Calculated properties

When a neutral Te-on-Co antisite (next to 2 Br and 4 Te) in Co2Te2ClBr (Pmm2) (24-atom cell) is calculated with r²SCAN+rVV10, the mean outward NN displacement Δr around the defect is 0.292 Å and the displacement d_max of the most displaced host atom is 0.573 Å.
When a S_Br center in OsK2Br6 (Fm-3m) (16.7% S) is calculated with r²SCAN (remark: doubtful: a missing or small moment may come from starting with too little spin, or none), the spin polarization around the Fermi energy is 54.87 %, the net magnetic moment of the simulation cell (spin only) is 1.012 μ_B and the largest local magnetic moment (spin contribution) is 0.531 μ_B.
When a 2D slab of WNbS3Se (Pm) (2 layers) is calculated with HISS, the average DOS within approximately ±0.2 eV of the Fermi level is 0.297 states/eV per atom.
When a (101)-oriented surface of PdRb2I6 (I4/m) (6.3 Å film) is calculated with r²SCAN, the surface energy σ is 0.1 J/m^2.
When RhIn5 (I4/mcm) is calculated with vdW-DF-cx, the average DOS within approximately ±0.4 eV of the Fermi level is 0.412 states/eV per atom.
When a neutral Si_C center (site 2 of 3) in Si5C3 (P3m1) (32-atom cell) is calculated with GGA-PBEsol, the average DOS within approximately ±0.4 eV of the Fermi level is 0.142 states/eV per atom.
We ran GGA-PBEsol on HfYP2 (R-3m) (remark: without LO-TO splitting) and found that its ω_max(Γ) is 352 1/cm.
We ran LDA on Ni2USi2 (Fmmm) and found that its average DOS within approximately ±0.4 eV of the Fermi level is 1.569 states/eV per atom and its largest local magnetic moment (spin contribution) is 1.431 μ_B.
We ran GGA-PBEsol on a (001) film of MnGaSn (about 12 Å thick, with Ge for the outermost Sn) and found that its workfunction is 4.6 eV.
When the (10-10) surface of Ta2CoAl3 (P63/mmc) (8.8 Å film) is calculated with HSE, the average DOS within approximately ±0.2 eV of the Fermi level is 0.342 states/eV per atom.
We ran r²SCAN on a (11-20)-oriented surface of CdTlSbCl6 (P312) (10.2 Å film) and found that its surface energy σ is 0.1 J/m^2.
When the (110) surface of Cs2TaBr6 (Fm-3m) (11.3 Å film) is calculated with r²SCAN, the workfunction is 3.8 eV.
We ran HSE on AgAuZr4 (P4/mmm) and found that its average DOS within approximately ±0.2 eV of the Fermi level is 0.359 states/eV per atom.
We ran r²SCAN on Al6Ti12C5N (P-31m) and found that its calculated density is 4.078 g cm⁻³, its mean distance to the closest neighbouring atom is 2.289 Å, its a is 5.280 Å, its c is 13.66 Å, its mean N–neighbor distance (6 nearest neighbors) is 2.088 Å and its mean C–neighbor distance (6 nearest neighbors) is 2.103 Å.
We ran r²SCAN+rVV10 on NiLaO3 (Imma) and found that its average DOS within approximately ±0.4 eV of the Fermi level is 0.112 states/eV per atom, its spin polarization around the Fermi energy is 92.02 % and its largest local magnetic moment (spin contribution) is 1.008 μ_B.
When Ta2FeS6 (Cm) is calculated with BEEF-vdW, the ΔE_f is -0.9 eV atom⁻¹.